{"compound": "BaY2MgAl2Hf2O12", "space_group": "I-42d", "method": "r2SCAN+U ΔSCF, scaled to measurement", "estimated energy of the first Ce³⁺ 4f–5d absorption band [eV]": 2.97}
{"compound": "Au2Ti4N3", "space_group": "P-3m1", "system": "(0001) surface", "method": "PBEsol", "E_surf [J/m^2]": 1.07}
{"compound": "Sr8Bi3AsTe2", "space_group": "C2", "method": "r2SCAN+rVV10", "volume per atom [Å³/atom]": 35.1}
{"compound": "Ti2Mo2MnAlSi2", "space_group": "I4/m", "method": "r2SCAN", "G-modulus [GPa]": 94, "Young's modulus of elasticity [GPa]": 238}
{"compound": "ordered Cd0.75Zn0.25S", "space_group": "P-43m", "method": "r2SCAN", "volume per atom [Å³/atom]": 23.8}
{"compound": "Ti2Ir3Al", "space_group": "C2/m", "system": "(3 1 0) facet, sites: 2", "method": "RPA, on RPBE's structures", "adsorption energy of CO in the random phase approximation [eV]": -1.40}
{"compound": "KWO3", "space_group": "Pn-3", "system": "(1 0 0) facet", "method": "r2SCAN+rVV10", "remark": "may be polar", "E_surf [J/m^2]": 0.98}
{"compound": "Y2CTe", "space_group": "P63/mmc", "method": "r2SCAN+rVV10", "magnetic moment [μB/atom]": 0.00}